Within DFT-r2SCAN, PdAg2F8 (space group C2/m) (remark: has imaginary modes; without LO-TO splitting) is found to have a highest zone-center phonon frequency of 566 cm⁻¹.
Within HSE06 + SOC, mobile electrons in Al4P6S18 (space group C2) is found to have a Seebeck coefficient at 600 K (doping 1e+18 per cm³) of -647 μV/K, a Seebeck coefficient at 600 K (doping 1e+19 per cm³) of -450 μV/K, a Seebeck coefficient at 600 K (doping 1e+20 per cm³) of -256 μV/K and a Seebeck coefficient at 600 K (doping 1e+21 per cm³) of -92 μV/K.
Within r²SCAN + SOC, mobile electrons in SnSrSeS (space group Pmm2) (remark: The undoped crystal's own electrons and holes change the coefficient by 10 μV/K or more up to 10¹⁸ per cm³ at 600 K and up to 10¹⁹ at 900 K, and the second set's often at heavier doping and lower temperature too. Those values, of which some even have their sign reversed, hang on the gap, and on giving electrons and holes the same relaxation time. r2SCAN usually makes a gap too narrow. HSE06 gives these bands a gap of 0.47 eV) is found to have a highest power factor over relaxation time (with a coefficient of at least 100 microvolt per K, 300 K) of 2.1 ×10¹⁰ W/(m K² s), a highest power factor over relaxation time (with a coefficient of at least 100 microvolt per K, 600 K) of 7.8 ×10¹⁰ W/(m K² s) and a highest power factor over relaxation time (with a coefficient of at least 100 microvolt per K, 900 K) of 26 ×10¹⁰ W/(m K² s).
brownmillerite-type FeMnCa2O5 was studied in r²SCAN+U and HSE06, where its highest polar longitudinal frequency equals 758 cm-1.
SnTi2 (space group P6_3/mmc) (temperature: 300 K) was studied in DFT-r2SCAN (remark: metallic, and in good metals electrons carry most of the heat; the lattice part leaves out scattering by electrons, so may be too high), where its lattice thermal conductivity equals 13 W/(m K), its isotopically pure lattice thermal conductivity equals 13 W/(m K), its lattice thermal conductivity in 100 nm grains equals 8.5 W/(m K), its lattice thermal diffusivity equals 5.9 mm²/s, its isochoric heat capacity equals 2.12 MJ/(m³ K) and its heat capacity weighted anharmonic linewidth percent of frequency equals 0.82.
alpha-GeSe (space group Pnma) was studied in DFT-r2SCAN, where its rms displacement along one axis (Ge, 0 K) equals 4.9 pm, its rms displacement along one axis (Ge, 300 K) equals 12.8 pm, its rms displacement along one axis (Se, 0 K) equals 4.6 pm and its rms displacement along one axis (Se, 300 K) equals 11.9 pm.
Within r²SCAN + SOC, SnAuPr (space group P6_3mc) (remark: The undoped crystal's own electrons and holes change the coefficient by 10 μV/K or more up to 10²⁰ per cm³ at 300 K, up to 10²⁰ at 600 K and up to 10²⁰ at 900 K, and the second set's often at heavier doping and lower temperature too. Those values, of which some even have their sign reversed, hang on the overlap, and on giving electrons and holes the same relaxation time. r2SCAN can close a real gap. In the DFT code and without spin-orbit coupling, HSE06 gives these bands no gap) is found to have a undoped Seebeck coefficient (a, 300 K) of -9 μV/K, a undoped Seebeck coefficient (a, 600 K) of -7 μV/K, a undoped Seebeck coefficient (a, 900 K) of -7 μV/K, a undoped Seebeck coefficient (c, 300 K) of -73 μV/K, a undoped Seebeck coefficient (c, 600 K) of -86 μV/K and a undoped Seebeck coefficient (c, 900 K) of -82 μV/K.
Within r²SCAN + SOC, electrons in Ta2O5 (space group Pmmn) is found to have a highest power factor over relaxation time (300 K) of 12 ×10¹⁰ W/(m K² s), a highest power factor over relaxation time (600 K) of 34 ×10¹⁰ W/(m K² s) and a highest power factor over relaxation time (900 K) of 60 ×10¹⁰ W/(m K² s).
Ba3Bi(BO3)3 (space group R-3) (at 300 K) was studied in DFT-r2SCAN, where its lattice thermal conductivity equals 0.98 W/(m K), its isotopically pure lattice thermal conductivity equals 0.99 W/(m K), its lattice thermal conductivity in 100 nm grains equals 0.91 W/(m K), its lattice thermal diffusivity equals 0.49 mm²/s, its isochoric heat capacity equals 2.01 MJ/(m³ K) and its heat capacity weighted anharmonic linewidth percent of frequency equals 7.2.
Within DFT-r2SCAN, WHoB4 (space group Pbam) is found to have a static dielectric constant of 35.5.
Mobile electrons in RuBa2H6 (space group Fm-3m) was studied in HSE06 + SOC, where its Seebeck coefficient at 900 K (doping 1e+18 per cm³) equals -780 μV/K, its Seebeck coefficient at 900 K (doping 1e+19 per cm³) equals -582 μV/K, its Seebeck coefficient at 900 K (doping 1e+20 per cm³) equals -383 μV/K and its Seebeck coefficient at 900 K (doping 1e+21 per cm³) equals -182 μV/K.
BaMn2Bi2 (space group I4/mmm) (at 300 K) was studied in r²SCAN+rVV10, where its lattice thermal conductivity (a) equals 1.9 W/(m K), its lattice thermal conductivity (b) equals 1.9 W/(m K) and its lattice thermal conductivity (c) equals 1.1 W/(m K).